Calculated properties

At the GGA-PBE level, Cs5AgSeS2 [Cm] shows a mean distance from Se to its nearest neighbour of 2.754 Å and a mean distance from S to its nearest neighbour of 2.528 Å. According to PBE+D3(BJ), NbSeSBr₂ [Cm] has a mean distance from Se to its nearest neighbour of 2.169 Å and a mean distance from S to its nearest neighbour of 2.169 Å.